Calculated properties

Q: What does r²SCAN give for IrSi4Zr4 (#12)?
A: The enthalpy of formation is -1.02 eV atom⁻¹.

Q: What does r²SCAN give for CaO4Sn2(121) (#74)?
A: The specific surface energy is 0.73 J m⁻².

Q: What does r2SCAN+U give for FeNi6O7 (#15)?
A: The enthalpy of formation is -1.25 eV atom⁻¹.

Q: What does r2SCAN+rVV10 give for In2S5Sn (#2)?
A: The mean atomic volume is 23.2 Å^3/atom.

Q: What does r²SCAN give for Be2SiON2 (Pmc21)?
A: The magnetic moment is 0.00 μ_B/atom.

Q: What does r²SCAN give for Co2CrSi (Fm-3m)?
A: The density is 7.53 g/cm^3, the energy above the lowest-energy combination of other phases is -32 meV/atom, the cohesive energy of the solid is 4.72 eV atom⁻¹ and the Fermi-level density of states is 0.51 per eV per atom.

Task: estimate the r²SCAN result for hexagonal WSi2 (P6222).
Answer: calculated electronic band gap 0.12 eV
As measured, WSi2 (hexagonal, P6222) has a band gap of 0.4 eV (film, resistivity vs temperature).

Task: estimate the r²SCAN result for FePd14Th5 (#12).
Answer: enthalpy of formation -0.83 eV atom⁻¹

Task: estimate the vdW-DF3-opt2 result for Ge2SbTe2 (#166).
Answer: mean atomic volume 28.3 Å^3/atom

Q: What does r²SCAN give for Fe5Mn2 (#2)?
A: The magnetic moment is 1.84 μ_B/atom.

Q: What does r²SCAN give for LaMoN3(011) (#33) (remark: may be polar)?
A: The specific surface energy is 0.96 J m⁻².

Q: What does r2SCAN+rVV10 give for F7NbSc (#12)?
A: The mean atomic volume is 13.3 Å^3/atom.